Calculated properties

With r2SCAN, we obtain for yttrium platinum silicide (YPtSi) (I4_1md, #109) a resistivity times mean free path along worst axis of 18.6 ×10⁻¹⁶ Ω m². Calculations on strontium copper gallium germanide (SrCuGaGe2) (I-4m2, #119) with r2SCAN yield a quadrupole coupling size (Cu) of 11.0 MHz, a highest NQR line (Cu) of 5.49 MHz, a field gradient Vzz (Ga) of -5.01 ×10²¹ V/m², a field gradient's asymmetry (Ga) of 0.00, a quadrupole coupling size (Ga) of 20.7 MHz and a highest NQR line (Ga) of 10.4 MHz. With r2SCAN, we obtain for barium palladium gold nitride (Ba8PdAu2N) (Cmmm, #65) a mean Bader charge (Ba) of 0.87 e, a mean Bader charge (Pd) of -1.86 e, a mean Bader charge (Au) of -1.61 e and a mean Bader charge (N) of -1.89 e. With r2SCAN, we obtain for the Y-Mg-Al compound YMgAl (P6_3/mmc, #194) an electrons per atom (filled shells, Y 4d) of 2.6, a band centre from the Fermi level (filled shells, Y 4d) of -1.67 eV, an electrons per atom (filled shells, Al 3p) of 2.7 and a band centre from the Fermi level (filled shells, Al 3p) of -1.77 eV.